First-principles data

crystal & space group & case & theory & result \\
\hline
Bi$_2$Fe & I4/mcm, No. 140 & up-up-down-down magnetic structure & rev-vdW-DF2 & near-Fermi-level density of states (DOS, window half-width ≈ 0.4 eV) 1.067 states/eV per atom; maximum site-projected spin moment 2.269 Bohr magnetons \\
Ba3Ag3Cd2InGe6 & F222 & - & optB88-vdW & near-Fermi-level density of states (DOS, window half-width ≈ 0.4 eV) 0.278 states/eV per atom \\